Calculated properties

When fluorite-type PtSn2 is calculated with HSE06, the computed band gap is 0.00 eV.
When Ba6MgPbO2 [Fm-3m] is calculated with r2SCAN, the computed band gap is 0.00 eV.
We ran HSE06 on Ni2SnAs(001) surface [Pmmn, #59] (d_slab = 19.5 Å) and found that its computed band gap is 0.00 eV.
When Al2SnI4Br2 [P1, #1] is calculated with evGW0@r2SCAN, the computed band gap is 3.96 eV.
We ran HSE06 on W2PtPd3(110) surface [Pmm2, #25] (d_slab = 6.8 Å) and found that its computed band gap is 0.00 eV.
We ran PBEsol on TiIr2(100) surface [Cmmm, #65] (d_slab = 7.7 Å) and found that its computed band gap is 0.00 eV.
We ran HSE06 on BaMo2O6 [C2/m, #12] and found that its computed band gap is 2.70 eV.
We ran r2SCAN on a (100) film of Ir2CoZn (about 9 Å thick, with Mn for the outermost Co) and found that its computed band gap is 0.00 eV.
When MgRuIn2(010) surface [Cmcm, #63] (d_slab = 10.5 Å) is calculated with HSE12s, the computed band gap is 0.00 eV.
We ran optPBE-vdW on Ca4PdAu2Ag [R-3m, #166] and found that its computed band gap is 0.00 eV.
We ran r2SCAN on a (010)-cut slab of Mg2NiGa3 (thickness t ≈ 8 Å (ordered-cell indices), Cd substitution at the outermost Mg sites) and found that its computed band gap is 0.00 eV.
We ran HSE06 on In3GaPAs3(11-20) surface [P3m1, #156] (d_slab = 6.3 Å) and found that its computed band gap is 1.64 eV.